Simulation summary

According to rev-vdW-DF2, C6H6_ad + O_ad → cyclo[CCHCHCHCHCH]_ad + OH_ad on Ru(0001) (remark: not checked against measurements) has a reaction energy E_rxn, non-interacting separate adsorbates of 1.02 eV.

At the HSE06-D3(BJ)//r2SCAN+rVV10 level, the reaction [C5H7O2]* + RuCpEt(CO)2 → [C5H7O2]Ru(C5H5)Et(CO)* + CO (RuCpEt(CO)2 = dicarbonyl(cyclopentadienyl)(ethyl)ruthenium) at a full inhibitor layer of acetylacetone (enol) (bound by Hacac + NH2* → C5H7O2* + NH3; 3.4 per nm²) on a-Si3N4 with an areal density of 4.3 per nm² for NH2 and 4.3 per nm² for NH (A = 1.16 nm² per cell) (remark: not checked against measurements; its edge-sharing tetrahedra may be unusually reactive; one patch of a glass that a learned potential made; the slab has a lower form) shows a ΔE_rxn (separated reactants → adsorbed products) of 1.15 eV and an overall reaction energy, separated reactants to separated products of 1.16 eV.

According to optB88-vdW//rev-vdW-DF2, the reaction Ti(NH3)* → Ti(NH2)* + H* on N/Ti-terminated TiN(100) (remark: this method puts whole depositions too far uphill) has a reaction energy E_rxn, non-interacting separate adsorbates of -0.49 eV.

At the optB88-vdW//rev-vdW-DF2 level, the surface reaction Ta(NH3)Cl2(ads) → Ta(HCl)(NH2)Cl(ads) on N-terminated ε-TaN(10-11) (remark: this method puts whole depositions too far uphill) shows a reaction energy E_rxn, non-interacting separate adsorbates of 1.26 eV.

According to rev-vdW-DF2//r2SCAN+rVV10, the reaction [CH3O3S]* + Hf(NMe2)4 → NMe2* + [CH3O3S]Hf(NMe2)3* (Hf(NMe2)4 = tetrakis(dimethylamido)hafnium) at a full inhibitor layer of methanesulfonic acid (bound by MeSO3H + OH* → CH3SO3* + H2O; 4.2 per nm²), less one molecule per cell, on amorphous HfO2 surface with an OH density of 6.7 nm⁻² (A = 1.19 nm² per cell) (remark: not checked against measurements; in the adsorbed product the ligand only bridges to the surface; one patch of a glass that a learned potential made; the reference layer relaxed to a lower form) has a ΔE_rxn (separated reactants → adsorbed products) of -0.33 eV.

At the ωB97M-V//r2SCAN+rVV10 level, the reaction O-H* + MoO2Cl2 → O-MoO2Cl* + HCl at a full inhibitor layer of ethanol (bound by EtOH + OH* → C2H5O* + H2O; 3.4 per nm²), less one molecule per cell, on a-WO3 with 4.1 OH/nm² (W native oxide model) (A = 1.46 nm² per cell) (remark: not checked against measurements; one patch of a glass that a learned potential made) shows a ΔE_rxn (separated reactants → adsorbed products) of -0.37 eV and an overall reaction energy, separated reactants to separated products of 0.06 eV.

According to optB88-vdW//rev-vdW-DF2, the reaction Al(EtCp)Cl2* → AlCl2* + (EtCp)* on Al/Co-terminated CoAl(110) (remark: this method puts whole depositions too far uphill) has a reaction energy E_rxn, non-interacting separate adsorbates of 0.25 eV.

At the r2SCAN+rVV10 level, the etch step *PtCl2 + *Cl → PtCl3(g) (the Pt is an adatom, and takes Cl from the terrace) on Pt(111) whose terrace holds 3.7 Cl atoms per nm² (surface area of 1.07 nm² per cell) (remark: not checked against measurements; its electronic state is in doubt; the open-shell product is less sure) shows a reaction energy to the separated products of 4.13 eV, a ΔE_des of the gaseous product of 4.22 eV and a desorption energy of the gas-phase product from its most stable adsorbed configuration found of 4.28 eV.

According to r2SCAN+rVV10//rev-vdW-DF2, BHCl* → BH* + Cl* on W(110) (remark: not checked against measurements) has a reaction energy E_rxn, non-interacting separate adsorbates of -0.89 eV.

At the r2SCAN+rVV10//rev-vdW-DF2 level, the reaction SiH2I(a) → SiHI(a) + H(a) on PtSi(011), Si termination, b < a < c axis convention (remark: not checked against measurements) shows a reaction energy E_rxn, non-interacting separate adsorbates of -0.33 eV.

According to r2SCAN+rVV10, the reaction HfI4 → HfI4* (between the inhibitors) at a full inhibitor layer of acetylacetone (enol) (bound by Hacac → C5H7O2* + ½ H2; 2.7 per nm²) on bare (111) face of copper (A = 1.48 nm² per cell) (remark: not checked against measurements; the inhibitors move aside, over an unknown barrier) has a ΔE_rxn (separated reactants → adsorbed products) of -3.22 eV.

At the r2SCAN+rVV10//rev-vdW-DF2 level, the surface reaction Al(CH3CH(CH2)CH3)2F(ads) → Al(CH3CH(CH2)CH3)2(ads) + F(ads) on Al3Ti(110) with Al termination (remark: this method puts whole depositions too far uphill) shows a reaction energy E_rxn, non-interacting separate adsorbates of 0.44 eV.

At the rev-vdW-DF2//r2SCAN+rVV10 level, the reaction O-H* + MoO2Cl2 → O-MoO2Cl* + HCl at a full inhibitor layer of ethanethiol (bound by EtSH + OH* → C2H5S* + H2O; 4.5 per nm²) on amorphous Al2O3 with 7.2 OH per nm² (1.11 nm² cell) (remark: not checked against measurements; one patch of a glass that a learned potential made; the separated products may be too high; the slab has a lower form) shows an overall reaction energy, separated reactants to separated products of 0.21 eV.

At the rev-vdW-DF2 on r2SCAN+rVV10 geometries level, the reaction Si-O + H2O → Si-OH + H-O of one molecule with one Si-O bond in Si32C16O48H32 supercell representing OSG (SiCOH) with one CH2 bridge per three oxygen bridges (site selected as typical, Si–O distance 1.63 Å, first shell of 2 O and 2 C for the attacked Si and 2 Si for the leaving O, Si–O–Si = 145°) (remark: the same calculation in r2SCAN+rVV10 missed its lab check on reaction energies; the glass is a bond-switching model) shows an overall reaction energy from the free gas molecule and guest-free glass to the product (negative if downhill) of 0.88 eV.

At the r2SCAN+rVV10 level, the reaction [C5H7O2]* + MoCl5 → Cl* + [C5H7O2]MoCl4* at a full inhibitor layer of acetylacetone (enol) (bound by Hacac + OH* → C5H7O2* + H2O; 2.8 per nm²), less one molecule per cell, on Cu2O(100) with 5.6 bridging OH per 100 Å² (model for the native oxide on copper) (A = 1.43 nm² per cell) (remark: not checked against measurements; its electronic state is in doubt; other bonds change too) shows a ΔE_rxn (separated reactants → adsorbed products) of -1.35 eV.

At the RPBE//rev-vdW-DF2 level, splitting of chemisorbed SiH3Cl into adsorbed SiH2Cl and a hydrogen adatom on Si-terminated NbSi2(10-12) (remark: not checked against measurements) shows a reaction energy E_rxn, non-interacting separate adsorbates of -0.44 eV.